DFT results

Q: What does GGA-PBEsol give for IrBaO₃ (space group P6₃mc, No. 186)?
A: The reflectivity at 589 nm is 14.90 %, the 589 nm refractive index is 2.257, the optical constant k at λ = 589 nm is 0.030 and the 193 nm refractive index is 2.106.

Task: estimate the r²SCAN result for Ni₄RhCoSi₆ (space group I4/mmm, No. 139).
Answer: reflectivity at 589 nm 52.93 %, 589 nm refractive index 2.589, optical constant k at λ = 589 nm 3.020, 193 nm refractive index 3.566 and optical constant k at λ = 193 nm 2.267

Q: What does LDA give for Sb(Hg) in cubic HgTe (space group F4̄3m, No. 216) (with 25% antimony)?
A: The reflectivity at 589 nm is 37.68 %, the 589 nm refractive index is 2.683 and the optical constant k at λ = 193 nm is 1.878.

Task: estimate the GGA-PBEsol result for PtCo2CuAl4 (space group I4/mmm).
Answer: reflectivity at 589 nm 41.46 %, 589 nm refractive index 3.142, optical constant k at λ = 589 nm 2.077, 193 nm refractive index 1.694 and optical constant k at λ = 193 nm 2.285

Task: estimate the GGA-PBEsol result for a neutral C interstitial in FeGe2 (space group P42/mnm) (24-atom cell) (remark: doubtful: the moment doesn't fit the electron count, so bands are partly filled on this k-mesh).
Answer: reflectivity at 589 nm 45.06 %, 589 nm refractive index 4.527, optical constant k at λ = 589 nm 1.553, 193 nm refractive index 1.181 and optical constant k at λ = 193 nm 2.533

Task: estimate the r²SCAN result for Ni2AuIn (space group Fm-3m).
Answer: reflectivity at 589 nm 46.98 %, 589 nm refractive index 2.178, optical constant k at λ = 589 nm 2.517 and optical constant k at λ = 193 nm 2.026

Task: estimate the GGA-PBEsol result for NiAgBaF₆ (space group C2, No. 5).
Answer: reflectivity at 589 nm 4.743 %, 589 nm refractive index 1.552, optical constant k at λ = 589 nm 0.066, 193 nm refractive index 1.455 and optical constant k at λ = 193 nm 0.274

Task: estimate the r²SCAN result for Ir₃AlY₂ (space group R3̄m, No. 166).
Answer: reflectivity at 589 nm 51.84 %, 589 nm refractive index 3.315, optical constant k at λ = 589 nm 2.986, 193 nm refractive index 1.605 and optical constant k at λ = 193 nm 1.843

Q: What does rev-vdW-DF2 give for CdO (space group Fm3̄m, No. 225)?
A: The reflectivity at 589 nm is 22.26 %, the 589 nm refractive index is 2.645, the optical constant k at λ = 589 nm is 0.568, the 193 nm refractive index is 1.705 and the optical constant k at λ = 193 nm is 1.508.
When it is measured, the refractive index is 2.49 (monteponite (halite type), at 589 nm).

Q: What does r²SCAN give for Au₄W (space group I4/m, No. 87)?
A: The reflectivity at 589 nm is 51.39 % and the optical constant k at λ = 589 nm is 2.899.

Task: estimate the GGA-PBEsol result for Zn₃BN₃ (space group P4/mmm, No. 123).
Answer: reflectivity at 589 nm 18.94 %, 589 nm refractive index 2.532, optical constant k at λ = 589 nm 0.142, 193 nm refractive index 2.526 and optical constant k at λ = 193 nm 1.570

Q: What does SCAN+rVV10 give for GaAl₃Rh₄Li₈ (space group P4̄3m, No. 215)?
A: The reflectivity at 589 nm is 68.76 %, the 589 nm refractive index is 1.797, the 193 nm refractive index is 1.164 and the optical constant k at λ = 193 nm is 1.154.

Task: estimate the r²SCAN result for Ge4SeTeS2 (space group Pm) (remark: doubtful).
Answer: reflectivity at 589 nm 62.90 %, 589 nm refractive index 4.109 and optical constant k at λ = 589 nm 4.266

Task: estimate the GGA-PBEsol result for TiWSiGe₃ (space group C2, No. 5).
Answer: reflectivity at 589 nm 53.28 %, 589 nm refractive index 3.974, optical constant k at λ = 589 nm 3.047, 193 nm refractive index 1.735 and optical constant k at λ = 193 nm 3.527

Q: What does LAK give for Siᵢ× in α-cristobalite SiO₂ (space group P4₁2₁2, No. 92) (periodic cell with 24 atoms)?
A: The reflectivity at 589 nm is 4.574 %, the 589 nm refractive index is 1.536, the optical constant k at λ = 589 nm is 0.085, the 193 nm refractive index is 1.698 and the optical constant k at λ = 193 nm is 0.156.

Q: What does GGA-PBEsol give for full-Heusler SnFe₂Ti?
A: The reflectivity at 589 nm is 53.71 % and the 193 nm refractive index is 1.765.

Task: estimate the GGA-PBEsol result for Mg4NbSbAs6 (space group Cm).
Answer: reflectivity at 589 nm 37.47 %, 589 nm refractive index 3.496, optical constant k at λ = 589 nm 1.466, 193 nm refractive index 1.357 and optical constant k at λ = 193 nm 2.074

Q: What does LAK give for Sr4IrS6 (space group R-3c)?
A: The reflectivity at 589 nm is 18.19 %, the 589 nm refractive index is 2.486, the optical constant k at λ = 589 nm is 0.058, the 193 nm refractive index is 2.049 and the optical constant k at λ = 193 nm is 1.202.

Task: estimate the GGA-PBEsol result for Cd₃CuSc₃Si₂ (space group P6̄2m, No. 189).
Answer: reflectivity at 589 nm 54.74 %, 589 nm refractive index 3.866, optical constant k at λ = 589 nm 3.239, 193 nm refractive index 1.059 and optical constant k at λ = 193 nm 2.278

Task: estimate the r²SCAN result for Pt3AuB4 (space group C222).
Answer: reflectivity at 589 nm 38.57 %, 589 nm refractive index 2.662, optical constant k at λ = 589 nm 1.981, 193 nm refractive index 1.656 and optical constant k at λ = 193 nm 1.812

Q: What does LDA give for Zn₃Pt₄Sc₂ (space group C2/m, No. 12)?
A: The reflectivity at 589 nm is 57.76 %, the 589 nm refractive index is 2.887, the optical constant k at λ = 589 nm is 3.497, the 193 nm refractive index is 1.354 and the optical constant k at λ = 193 nm is 2.165.

Task: estimate the N12 result for Ag6GeSO8 (space group I41/amd).
Answer: reflectivity at 589 nm 19.69 %, 589 nm refractive index 2.517, optical constant k at λ = 589 nm 0.409, 193 nm refractive index 1.865 and optical constant k at λ = 193 nm 0.699

Q: What does GGA-PBEsol give for WPt3Cu2 (space group P4/mmm)?
A: The reflectivity at 589 nm is 59.78 %, the 589 nm refractive index is 3.249, the optical constant k at λ = 589 nm is 3.776, the 193 nm refractive index is 1.506 and the optical constant k at λ = 193 nm is 2.002.

Task: estimate the GGA-PBEsol result for Al₂Tl₄Mg₃ (space group C2/m, No. 12).
Answer: reflectivity at 589 nm 84.41 %, 589 nm refractive index 1.428, optical constant k at λ = 589 nm 5.545, 193 nm refractive index 0.191 and optical constant k at λ = 193 nm 1.692